Computed values

DFT-r2SCAN predicts that Cu2AuZnAl in P21/m has a resistivity times mean free path along worst axis of 10.9 ×10⁻¹⁶ Ω m².

DFT-r2SCAN gives Ga$_{2}$AgSr$_{2}$ in Amm2 a resistivity times mean free path along worst axis of 36.9 ×10⁻¹⁶ Ω m².

DFT-r2SCAN predicts that Mo$_{2}$W$_{5}$V$_{4}$ in C2/m has a resistivity times mean free path along worst axis of 13.2 ×10⁻¹⁶ Ω m².

DFT-r2SCAN gives Pt$_{6}$MgSc$_{5}$ in Immm a resistivity times mean free path along worst axis of 11.7 ×10⁻¹⁶ Ω m².

DFT-r2SCAN predicts that BiSc$_{6}$As$_{2}$S$_{3}$ in C2/m has a resistivity times mean free path along worst axis of 31.1 ×10⁻¹⁶ Ω m².

DFT-r2SCAN gives Ag$_{4}$Ca$_{2}$Sr$_{3}$ in C2/m a resistivity times mean free path along worst axis of 30.1 ×10⁻¹⁶ Ω m².

DFT-r2SCAN predicts that TiHf$_{2}$B$_{2}$ in Immm has a resistivity times mean free path along worst axis of 30.9 ×10⁻¹⁶ Ω m².

DFT-r2SCAN gives MnFe5 in Cm a resistivity times mean free path along worst axis of 12.7 ×10⁻¹⁶ Ω m² and a spin polarisation of current of 72 %.

DFT-r2SCAN predicts that MnFeAs in P-62m has a resistivity times mean free path along worst axis of 40.0 ×10⁻¹⁶ Ω m².

DFT-r2SCAN predicts that Al$_{4}$Ni$_{2}$HfCa in Amm2 has a resistivity times mean free path along worst axis of 32.1 ×10⁻¹⁶ Ω m².

DFT-r2SCAN predicts that Zn$_{4}$PtTi$_{5}$ in P4/mmm has a resistivity times mean free path along worst axis of 38.9 ×10⁻¹⁶ Ω m².

DFT-r2SCAN gives Rh2TaSn in I4/mmm a resistivity times mean free path along worst axis of 16.9 ×10⁻¹⁶ Ω m² and a spin polarisation of current of 20 %.

r²SCAN+rVV10 gives Au$_{3}$AgSr$_{2}$Sb$_{4}$ in P$\bar{4}$m2 a resistivity times mean free path along worst axis of 63.4 ×10⁻¹⁶ Ω m².

DFT-r2SCAN gives Al$_{3}$Ni$_{4}$Si in P4/mmm a resistivity times mean free path along worst axis of 11.0 ×10⁻¹⁶ Ω m².

DFT-r2SCAN predicts that Al$_{11}$CoY in C2/m has a resistivity times mean free path along worst axis of 17.3 ×10⁻¹⁶ Ω m².

DFT-r2SCAN predicts that AlGa$_{2}$Ca$_{8}$ in Immm has a resistivity times mean free path along worst axis of 82.2 ×10⁻¹⁶ Ω m² and a spin polarisation of current of 13 %.